First-principles data

formula  symmetry  system  method  lowest q = 0 optical phonon frequency ν_opt (minus sign if imaginary) [cm-1]
L12 Pt3In  Pm-3m  +3.6% uniaxial strain along [001]  DFT (LDA)  90.95
rhombohedral Ba3Sb2O8  R-3m  +2.4% biaxial strain in the (0001) plane  DFT-PBEsol  -61.44